Calculated properties

We ran r2SCAN ΔSCF on r2SCAN+rVV10 geometries on a surface Si atom (bonded to 3 Si, and to Ru of the adsorbate; 1.3 Å below the adsorbate-free surface's top heavy atom; one of 2 alike) beside the adsorbed product of the step Si-H* + RuCp2 → Si-Ru(C5H5)* + CpH on Si(100)-(2×1) with the dangling bond of every dimer atom saturated by one H (coverage 0.85 per nm²) (remark: its lab check passed, but had no case like this; the product may have lower forms) and found that its core-level Si 2p3/2 binding energy (from the vacuum level of the adsorbate-free surface, calibrated to one measured line) is 103.55 eV, its core-level Si 2p3/2 binding-energy shift (relative to the substrate's own line) is -0.30 eV, its initial-state part of the Si 2p3/2 shift (relative to the substrate's own line) is -0.21 eV and its final-state (screening) part of the Si 2p3/2 shift (relative to the substrate's own line) is -0.09 eV.

We ran detailed balance with unit sticking on r2SCAN+rVV10//rev-vdW-DF2 on TiI4 on Si-terminated TiSi(210) (b < c < a setting) (remark: the same calculation in rev-vdW-DF2 missed its lab check on binding energies) and found that its log10 of the desorption rate constant in s⁻¹ (200 °C) is -14.3, its log10 of the desorption rate constant in s⁻¹ (300 °C) is -8.8 and its log10 of the desorption rate constant in s⁻¹ (400 °C) is -5.0.

We ran HSE06 (relaxed in HSE06) on a-InGaZnO (In:Ga:Zn = 5:1:6) with one O atom replaced by F (at an O site originally bonded to Zn at 1.90 Å, Zn at 1.93 Å, In at 2.09 Å) (remark: a learned potential made the glass; not checked against measurements; one site in one model; includes a lasting rearrangement of the glass) and found that its reaction energy of filling the O vacancy (negative if favourable) (from ½F2, charge 0 when empty and +1 when filled, Fermi level at the conduction band minimum) is -4.58 eV and its reaction energy of filling the O vacancy (negative if favourable) (from ½F2, charge +2 when empty and +1 when filled, Fermi level at the conduction band minimum) is -4.35 eV.

When HF adsorbate on a clean TiN(100) substrate (coverage 0.86 per nm², reacted: split into F (on Ti) and H (on Ti), 1 F-H bond opened) is calculated with r2SCAN+rVV10 (remark: this method missed its lab check), the reactive adsorption energy from the gas (negative if exothermic) is -1.73 eV.

When the surface reaction SiCl3OC(CH3)(CHC(CH3)(O))(ads) → acac(ads) + SiCl3(ads) on MnP-type RhSi(011) with Si termination (lattice parameters b < a < c) (acac: acetylacetonate) is calculated with harmonic transition-state theory on optB88-vdW//rev-vdW-DF2 (remark: the same calculation in rev-vdW-DF2 missed its lab check on barriers; a lower, chelated state may have been missed), the log10 of the forward rate constant in s⁻¹ (200 °C) is -4.2, the log10 of the forward rate constant in s⁻¹ (300 °C) is -1.1 and the log10 of the forward rate constant in s⁻¹ (400 °C) is 1.0.

We ran rev-vdW-DF2 on the reaction 31/4 RhSi(s) + Rh(Me-amd)(CO)2(g) → 7/4 Rh5Si3(s) + 1/2 Si3N4(s) + SiO2(s) + 15/4 C(s) + 9/4 CH4(g) (Me-amd: N,N'-dimethylacetamidinate) (remark: this method missed its lab check, putting depositions too far uphill) and found that its electronic reaction energy is -9.70 eV, its reaction free energy with each gas at 1 bar (200 °C) is -9.87 eV, its reaction free energy with each gas at 1 bar (300 °C) is -9.89 eV and its reaction free energy with each gas at 1 bar (400 °C) is -9.89 eV.

When N_i in the Ru(0001)/a-SiO2/Ru(0001) stack with 1.1 excess O per nm² (1.0 Å from the electrode's outer plane at interface 1, 10.5×10¹³ per cm²) is calculated with LAK (remark: one site in one model; not checked against measurements), the formation energy at the electrode's Fermi level (against N2 molecules) is -1.16 eV.

When the gas-phase reaction TiF4 + H2 → TiHF3 + HF is calculated with ωB97M-V//PBE0-D3(BJ) (remark: not checked against measurements; the saddle lies below the separated products), the activation enthalpy at 298 K (one step, from separated reactants) is 178.9 kJ/mol, the Gibbs energy of activation at 298 K and 1 bar (one step, from separated reactants) is 208 kJ/mol, the Gibbs energy of activation at 500 K and 1 bar (one step, from separated reactants) is 230 kJ/mol and the Gibbs energy of activation at 700 K and 1 bar (one step, from separated reactants) is 252 kJ/mol.

We ran DFT-r2SCAN on O at the coincidence boundary between Mo (110) and Ti (0001) (one solute atom per 1.05 nm², matched at 15:14 surface cells, rotated by 0.4°, Ti strained by 1.4% and -0.6%) (remark: not checked against measurements; an idealized interface, with no sites tried inside the Ti; the partner has distorted; a lower, rearranged form isn't counted; the host has moments that may be an artifact) and found that its free-surface segregation energy from an interstitial site in bulk Mo (negative if bound) (solute on the Mo fracture surface) is -4.15 eV.

We ran transition-state theory on rev-vdW-DF2//r2SCAN+rVV10 on the reaction O-Hf(MeCp)2(OMe)* → O-HfH(MeCp)2* + H2C=O (β-hydride elimination; following O-H* + Hf(MeCp)2Me(OMe) → O-Hf(MeCp)2(OMe)* + CH4; the grafted Hf is bonded to one O of the surface) on silanol-terminated SiO2(101) in the α-cristobalite structure, αOH = 4.9 OH/nm² (single silanols only) (1.63 nm² cell) (remark: not checked against measurements; a lower path may exist) and found that its log10 of the rate constant of crossing the barrier in s⁻¹ (100 °C) is -20.8, its log10 of the rate constant of crossing the barrier in s⁻¹ (200 °C) is -13.6, its log10 of the rate constant of crossing the barrier in s⁻¹ (300 °C) is -9.0 and its log10 of the rate constant of crossing the barrier in s⁻¹ (400 °C) is -5.7.

When TiAl3-type HfGa3 is calculated with RPBE (remark: not checked against measurements), the electron-phonon coupling constant λ is 0.299, the transport electron-phonon coupling constant λ_tr (along a) is 0.318, the transport electron-phonon coupling constant λ_tr (along c) is 0.290 and the logarithmic average phonon energy ω_log is 13.5 meV.

We ran scalar-relativistic CCSD(T) on a pair of neutral C and Y atoms in vacuum (lowest electronic state found, relative to the separate atoms) (remark: not checked against measurements) and found that its interaction energy (0.4 Å apart) is 969.5 eV, its interaction energy (0.45 Å apart) is 702.3 eV, its interaction energy (0.5 Å apart) is 521.8 eV, its interaction energy (0.6 Å apart) is 305.3 eV, its interaction energy (0.7 Å apart) is 184.4 eV and its interaction energy (0.8 Å apart) is 110.3 eV.

We ran DFT-HSE06 on an O vacancy holding one H (charge 0; as H on metal; the missing O was bonded to 1 Ga and 3 Zn; nearest metals Ga at 1.6 Å, Zn at 2.0 Å, Zn at 2.1 Å, Zn at 2.8 Å and Ga at 3.2 Å) in amorphous gallium-zinc oxide (1:5 Ga:Zn) (remark: not checked against measurements; a learned potential made the glass) and found that its energy relative to the mean of the two neighbouring charge states (positive if this form is never stable) is 0.84 eV.

We ran r2SCAN ΔSCF on an In atom (neighbours O at 2.06, 2.07, 2.13, 2.16 and 2.26 Å; nearest metal Ga at 2.92 Å; 2.65 Å from the defect) at interstitial H (charge +1; as a hydroxyl; nearest metals In at 2.5 Å, In at 2.7 Å, Ga at 2.7 Å, In at 2.8 Å and In at 2.9 Å) in amorphous phase of In-Ga-Zn-O with 10:1:1 cation stoichiometry (remark: not checked against measurements; a learned potential made the glass; includes a lasting rearrangement of the glass; without the cell's charged background, about 0.2 eV higher per unit of positive charge) and found that its core-level In 3d binding-energy shift (relative to its element's mean in the defect-free film) is 0.28 eV.

When the gas-phase reaction Hf(CH3O)(MeCp)2(CH3) + Si(OH)(NH2)3 → Hf(OSi(NH2)3)(CH3O)(MeCp)(CH3) + MeCpH (second reactant: a molecular model of a silanol on nitride; surface modeled: silicon nitride; MeCpH: 1-methylcyclopentadiene) is calculated with r2SCAN-D4//ωB97X-D3(BJ) (remark: not checked against measurements), the reaction enthalpy at 298 K is -27.1 kJ/mol.

We ran transition-state theory on rev-vdW-DF2//r2SCAN+rVV10 on the reaction [C6H13S]* + Ru(tmm)(CO)3 → [C6H13S]Ru(tmm)(CO)2* + CO (Ru(tmm)(CO)3 = tricarbonyl(trimethylenemethane)ruthenium) at a full inhibitor layer of hexanethiol (bound by HexSH → C6H13S* + ½ H2; 6.1 per nm²) on bare Cu(111) (1.48 nm² cell, gas at 10 Pa) (remark: not checked against measurements; a structure isn't fully relaxed; from a constrained structure, not a true saddle; its electronic state is in doubt; the final products' energy is unknown; with estimated vibrations) and found that its log10 of the net rate per site in s⁻¹, ignoring competing reactions (150 °C) is -112.3, its log10 of the net rate per site in s⁻¹, ignoring competing reactions (250 °C) is -90.9 and its log10 of the net rate per site in s⁻¹, ignoring competing reactions (350 °C) is -76.4.

When a van der Waals stack of 4 WS2 monolayers arranged as AbA/BcB/AbA/BcB (sites lettered from the bottom, anions in capitals, doped by two symmetric gates, carriers at 300 K, atoms held fixed, steps are vacuum above minus below, each extrapolated to the plane midway between the outermost atoms) is calculated with DFT (LDA) (remark: the same calculation in r2SCAN+rVV10 missed its lab check), the electrostatic potential step with 3×10¹³ electrons per cm² is -53.0 mV.

When the gas-phase oxidative addition Co(CO)2(NO) + HI → CoHI(CO)2(NO) is calculated with ωB97X-D3(BJ) (remark: spin-contaminated; the path may end in a higher isomer of the product), the I-H distance (broken bond, in the product) is 4.01 Å, the I-H Mayer bond order (broken bond, in the product) is 0.04, the Co-I distance (new bond in the product) is 2.55 Å, the Co-I Mayer bond order (new bond in the product) is 0.82, the Co-H distance (new bond in the product) is 1.46 Å and the Co-H Mayer bond order (new bond in the product) is 0.77.

We ran HSE06-D3//r2SCAN+rVV10 on Pt(MeCp)Me3 adsorbed on hydroxylated wurtzite ZnO(10-10), with 3.0 terminal OH, 3.0 bridging OH and 3.0 H2O per nm² (coverage 0.75 per nm², intact) (remark: not checked against measurements) and found that its adsorption energy (negative if bound) is -0.73 eV.

When the gas-phase dissociation ZnEt(NEt2)⁺ → ZnEt + NEt2⁺ (rearranged) is calculated with ωB97M-V//ωB97X-D3(BJ) (remark: not checked against measurements), the dissociation energy at 0 K is 0.98 eV.

We ran DFT-r2SCAN on an O atom (bonded to 1 In and 2 Ga; 2.82 Å from the defect) at interstitial H (charge +1; as a hydroxyl; nearest metals Ga at 2.3 Å, Zn at 2.6 Å, Zn at 2.7 Å, Ga at 2.9 Å and In at 3.1 Å) in low-density non-crystalline InGaZnO4 (mass density 5.53 g/cm³) (remark: not checked against measurements; a learned potential made the glass; without the cell's charged background, about 0.2 eV higher per unit of positive charge; with the core hole its sign may differ) and found that its initial-state O 1s binding-energy shift (relative to its element's mean in the defect-free film) is 0.24 eV and its initial-state O 1s binding-energy shift (relative to the same atom without the defect) is 0.24 eV.

We ran DFT-r2SCAN on an In atom (bonded to 5 O at 2.09 to 2.27 Å) in amorphous phase of In-Ga-Zn-O with 2:2:1 cation stoichiometry (defect-free, quenched sample 6) (remark: such values missed their lab check, which had only other elements; a learned potential made the glass) and found that its quadrupole coupling C_Q of ¹¹⁵In is 171 MHz and its field-gradient asymmetry η is 0.83.

When the aqueous Si(OH)3-OSiF3 + HF + H3O⁺ reaction (Si–O cleavage, SiO2 cluster model) (3 further explicit waters, etchant at 1 mol/L, its parts already together, associative path) is calculated with ωB97M-V/C-PCM//B3LYP-D4 (remark: this method missed its lab check; the change with temperature is unreliable), the log10 of the Eyring rate per bond in s⁻¹ (80 °C, 1 mol/L of preassociated etchant) is 2.6.

We ran r2SCAN on r2SCAN+rVV10 geometries on a Cl atom (in BCl2; bonded to B, and to Ru of the surface) of reacted BCl3 (split into BCl2 (on O and Ru) and Cl (on Ru)) on Ru(0001)-p(2×2)-O (θ = 1/4, hcp sites) (coverage 0.99 per nm²) (remark: other products may be lower) and found that its Bader charge of Cl (ground state) is -0.62 e, its Bader charge of Cl (with the core hole, counting its charge) is -0.05 e and its adsorbate's gain of Bader electrons with the core hole (which overstates the charge transfer) is 0.47.